Formula	Space group	Case	Theory	Result
monoclinic IrZnSn₄	C2/m	-	DFT (r2SCAN)	real part of the dielectric function at 633 nm 3.0; Im(ε) at 633 nm 32
triclinic AgCuNiF₆	P1̄	-	r2SCAN+U	Ni quadrupolar coupling constant CQ (absolute value) 3.83 MHz; frequency of the uppermost Ni NQR line 2.03 MHz
monoclinic Ti₃C₂	C2/m	-	DFT (r2SCAN)	average QTAIM atomic volume of Ti 11.1 Å^3; average QTAIM atomic volume of C 13.6 Å^3
tetragonal Ni₁₄GaSi	P4/mmm	-	DFT (r2SCAN)	net magnetization 0.50 μB per atom
orthorhombic TaW₂MnB₄	Pmm2	-	DFT (r2SCAN)	plasma frequency ωp 4.44 eV; rms electron group velocity at EF 5.19 ×10⁵ m/s; product of resistivity and mean free path 13.9 ×10⁻¹⁶ Ω m²; smallest principal plasma frequency 4.17 eV; maximum Drude plasma frequency 4.75 eV; figure of merit ρλ along the optimal transport axis 11.5 ×10⁻¹⁶ Ω m²
Hf2CoNi	Amm2	-	DFT (r2SCAN)	log-log slope of magnetic moment versus volume 4.06; bulk modulus 155 GPa
rhombohedral Cd₄TeSe₃	R3m	-	GW (G₀W₀@r2SCAN)	computed VBM–CBM gap 1.16 eV
cubic Ce₆Mg₂₃Sb	Fm3̄m	-	DFT (r2SCAN)	real part of the dielectric function at 633 nm -6.0; Im(ε) at 633 nm 18
AuSn2GeTe4	P2/m	119Sn Mössbauer spectrum	r2SCAN+rVV10	⟨δ⟩ relative to CaSnO₃ or SnO₂ 3.04 mm/s
hexagonal Pt₂InAl	P6₃/mmc	-	DFT (r2SCAN)	plasma frequency ωp 5.79 eV; rms electron group velocity at EF 9.27 ×10⁵ m/s; product of resistivity and mean free path 14.4 ×10⁻¹⁶ Ω m²; smallest principal plasma frequency 4.88 eV; maximum Drude plasma frequency 6.20 eV; figure of merit ρλ along the optimal transport axis 12.9 ×10⁻¹⁶ Ω m²
Mg2CuAl3	P63/mmc	-	DFT (r2SCAN)	Cu quadrupolar coupling constant CQ (absolute value) 8.04 MHz; frequency of the uppermost Cu NQR line 4.02 MHz; Al-site Vzz 0.82 ×10²¹ V/m²; quadrupole asymmetry parameter for aluminum 0.09; Al quadrupolar coupling constant CQ (absolute value) 2.89 MHz; frequency of the uppermost Al NQR line 0.866 MHz
La2Pt4CuZn3	P-4m2	-	DFT (r2SCAN)	Im ε_inter at ħω = 0.5 eV 54; Im ε_inter at ħω = 0.75 eV 54; Im ε_inter at ħω = 1 eV 49; Im ε_inter at ħω = 1.25 eV 32; Im ε_inter at ħω = 1.5 eV 22; Im ε_inter at ħω = 2 eV 14
monoclinic TlNi₃O₆	C2/m	-	r2SCAN+U	O 2p orbital occupancy per atom 4.9; centre of gravity of the occupied O 2p states with respect to the top of the valence band -3.60 eV
hexagonal Li₂TaNbO₄	P6̄m2	-	hybrid DFT (HSE06)	computed VBM–CBM gap 2.23 eV
orthorhombic MgZrIn₂	Cmmm	-	DFT (r2SCAN)	plasma frequency ωp 4.86 eV; rms electron group velocity at EF 7.39 ×10⁵ m/s; product of resistivity and mean free path 16.5 ×10⁻¹⁶ Ω m²; smallest principal plasma frequency 3.90 eV; maximum Drude plasma frequency 5.35 eV; figure of merit ρλ along the optimal transport axis 12.8 ×10⁻¹⁶ Ω m²
tetragonal YFe₂Co₂	I4/mmm	-	DFT (r2SCAN)	Y 4d orbital occupancy per atom 2.3; centroid of the occupied Y 4d PDOS (EF = 0) -2.33 eV; Fe 3d orbital occupancy per atom 6.7; centroid of the occupied Fe 3d PDOS (EF = 0) -2.63 eV; Co 3d orbital occupancy per atom 7.9; centroid of the occupied Co 3d PDOS (EF = 0) -2.10 eV
PdAgAu	C2	-	DFT (r2SCAN)	Ag–Au nearest-neighbor distance 2.84 angstrom; Pd–Au nearest-neighbor distance 2.84 angstrom
cubic Co₃SiH	Pm3̄m	-	DFT (r2SCAN)	atomic volume 8.6 A^3/atom
tetragonal NdRuAsO	P4/nmm	-	DFT (r2SCAN)	absorption cross section per particle volume (C_abs/V) for a small sphere immersed in water, 400 to 700 nm 13 μm²/μm³; absorption cross section per particle volume (C_abs/V) for a small sphere immersed in water, 700 to 1350 nm 3.3 μm²/μm³
rhombohedral YMoFe	R3̄m	-	DFT (r2SCAN)	yttrium 4d density of states at the Fermi energy per eV per yttrium atom 0.73; molybdenum 4d density of states at the Fermi energy per eV per molybdenum atom 0.85; iron 3d density of states at the Fermi energy per eV per iron atom 0.62
tetragonal Ca₂YAg₃	P4/mmm	-	DFT (r2SCAN)	Y 4d orbital occupancy per atom 2.3; centroid of the occupied Y 4d PDOS (EF = 0) -1.88 eV; Ag 4d orbital occupancy per atom 9.8; centroid of the occupied Ag 4d PDOS (EF = 0) -5.11 eV
monoclinic Tl₂GaNp₃O₁₂	C2/m	-	DFT (r2SCAN)	atomic volume 17.2 A^3/atom
orthorhombic AlCrO₄	Cmmm	-	r2SCAN+U	absorption cross section per particle volume (C_abs/V) for a small sphere immersed in water, 400 to 700 nm 14 μm²/μm³; absorption cross section per particle volume (C_abs/V) for a small sphere immersed in water, 700 to 1350 nm 8.9 μm²/μm³
rhombohedral SrAl₃Ge₃	R3̄	-	DFT (r2SCAN)	Al–Ge nearest-neighbor distance 2.53 angstrom; Sr–Ge nearest-neighbor distance 3.19 angstrom
Rb2YPuO4	P2/m	-	hybrid DFT (HSE06)	computed VBM–CBM gap 2.24 eV
orthorhombic Ti₄NbZn₃	Pmmm	-	DFT (r2SCAN)	Ti 3d orbital occupancy per atom 3.1; centroid of the occupied Ti 3d PDOS (EF = 0) -1.34 eV; Nb 4d orbital occupancy per atom 4.6; centroid of the occupied Nb 4d PDOS (EF = 0) -1.64 eV; Zn 3d orbital occupancy per atom 9.9; centroid of the occupied Zn 3d PDOS (EF = 0) -7.22 eV
tetragonal RbGa₂Bi₂	I4/mmm	-	r2SCAN+rVV10	Rb-site Vzz -0.51 ×10²¹ V/m²; quadrupole asymmetry parameter for rubidium 0.00; Rb quadrupolar coupling constant CQ (absolute value) 1.63 MHz; frequency of the uppermost Rb NQR line 0.817 MHz; Ga-site Vzz -2.05 ×10²¹ V/m²; quadrupole asymmetry parameter for gallium 0.00
monoclinic HgZr₂I₄	C2/m	-	r2SCAN+rVV10	average QTAIM atomic volume of Hg 43.1 Å^3; average QTAIM atomic volume of Zr 17.3 Å^3; average QTAIM atomic volume of I 39.5 Å^3
tetragonal TaNi₉As₂	P4/mmm	-	DFT (r2SCAN)	elastic shear modulus 78.6 GPa; Young modulus 209 GPa; Poisson ratio (ν) 0.33; ρ 10.3 g/cm³; bulk modulus 205 GPa; universal anisotropy 0.14
trigonal K₃TlMn₂Cl₉	P3̄m1	-	r2SCAN+U+rVV10	magnitude of the spin contribution to the thallium magnetic moment in the presence of SOC 0.20 μB; magnitude of the spin contribution to the manganese magnetic moment in the presence of SOC 4.33 μB
Li2WSiN4	I-4	-	DFT (r2SCAN)	computed Eg^dir 3.05 eV; computed SOC-corrected band gap 2.89 eV
tetragonal La₂Ir₄GeAs₃	P4̄m2	-	DFT (r2SCAN)	reflectivity for light of wavelength 450 nm 43 %; reflectivity for light of wavelength 550 nm 42 %; reflectivity for light of wavelength 633 nm 45 %; reflectivity for light of wavelength 650 nm 46 %